Simulation summary

NaMg4Sb3 (space group R-3m)
functional: DFT-PBEsol
remark: doubtful
average ε_∞: 10.93
directionally averaged lattice thermal conductivity κ_L at 300 K: 1.704 W/m·K
κ_lat ⊥ c at 300 K: 2.103 W/m·K
c-axis lattice thermal conductivity at 300 K: 0.905 W/m·K
mean κ_lat of the monoisotopic crystal at T = 300 K: 1.714 W/m·K
directionally averaged long-wavelength refractive index: 3.306

TlLiZn3O4 (space group Cm), using the TlLiCd3O4 cell parameters
functional: DFT-PBEsol
remark: doubtful: a control may not isolate what it is meant to, or may not be quite as described
average ε_∞: 5.298

rubidium selenide (Rb2Se) (space group Fdd2)
functional: DFT-PBEsol
average ε_∞: 3.711
directionally averaged long-wavelength refractive index: 1.926
lowest optical phonon frequency at Γ (imaginary shown as negative): 16.88 1/cm

ScInGaAl3P6 (space group P3)
functional: DFT-PBEsol
average ε_∞: 9.482
directionally averaged long-wavelength refractive index: 3.079
Δn (n_e − n_o): 0.043

tetragonal strontium titanate (space group I4/mcm)
functional: r2SCAN+D3(BJ)
average ε_∞: 5.648
directionally averaged long-wavelength refractive index: 2.377
Δn (n_e − n_o): 0.002
observed: SrTiO3 (Pm-3m): electronic permittivity = 6.2 (square of refractive index); SrTiO3 (cubic, Pm-3m): refractive index = 2.409 (at 589 nm, synthetic); SrTiO3 (phase not stated): size of the birefringence = 0.0024 (single crystal, fully 18O-substituted, approximate low-temperature maximum, under 1.40 kV/cm along [110], rotating analyzer)

CdB2PbO6 (space group R-3), +2.4% biaxial strain in the (10-10) plane
functional: GAM
average ε_∞: 4.322
directionally averaged long-wavelength refractive index: 2.079

MgGeAsP (space group I212121)
functional: r2SCAN+D3(BJ)
average ε_∞: 9.067
directionally averaged long-wavelength refractive index: 3.011

CsK3RbF5 (space group Cm)
functional: DFT-PBEsol
average ε_∞: 2.153
directionally averaged long-wavelength refractive index: 1.468

Ga2SeTe2 (space group Cc)
functional: DFT-PBEsol
remark: doubtful
average ε_∞: 9.923
directionally averaged long-wavelength refractive index: 3.150

Rb2InBiI6 (space group R-3), ε_biax = -3.6% in the (11-20) plane
functional: DFT-PBEsol
remark: doubtful
average ε_∞: 7.593
directionally averaged long-wavelength refractive index: 2.756

SrInGaSnO6 (space group R3)
functional: SOGGA
average ε_∞: 4.562
directionally averaged long-wavelength refractive index: 2.136
Δn (n_e − n_o): -0.025

LaAlTe2 (space group Pm)
functional: DFT-PBEsol
remark: doubtful
average ε_∞: 21.14
directionally averaged long-wavelength refractive index: 4.598